Simulation summary

DSH predicts that CaGe2O5 (space group P-1) has a median photon energy of the optical transitions of 13.31 eV. DD-r2SCANH predicts that Ba3SiS5 (space group P-43m) has a median photon energy of the optical transitions of 8.368 eV. DFT-PBEsol gives Cd8S6TeSe (space group Pm) a median photon energy of the optical transitions of 4.878 eV and an excess enthalpy over a mechanical mixture of R3m Cd₄S₃Te and R3m Cd₄S₃Se of 0.686 meV atom⁻¹. DFT-HSE06 gives monoclinic cadmium magnesium zinc oxide (CdMg₂Zn₂O₅) (space group C2) a median photon energy of the optical transitions of 9.942 eV. DFT-HSE06 gives chalcopyrite copper gallium sulfide a median photon energy of the optical transitions of 6.912 eV. DFT-PBEsol gives rhombohedral Ba₃SiS₂O₃ (space group R3m) a median photon energy of the optical transitions of 6.891 eV. DFT-r2SCAN predicts that tetragonal copper zinc zirconium selenide (Cu₂ZnZrSe₄) (space group I-42m) has a median photon energy of the optical transitions of 3.709 eV. DFT-HSE06 predicts that monoclinic cesium rubidium lithium antimonide (CsRb₃Li₂Sb₂) (space group Pm) has a median photon energy of the optical transitions of 3.330 eV. r2SCAN+D4 predicts that Sb2SSe2 (space group C2/m) has a median photon energy of the optical transitions of 2.498 eV. DFT-HSE06 predicts that rhombohedral lanthanum copper sulfide (LaCuS₂) (space group R-3m) has a median photon energy of the optical transitions of 6.606 eV. r2SCAN0 gives LiCuAg2Cl4 (space group I-42m) a median photon energy of the optical transitions of 11.34 eV. DFT-HSE06 gives Sr2HfZrO6 (space group P4/m) a median photon energy of the optical transitions of 9.920 eV.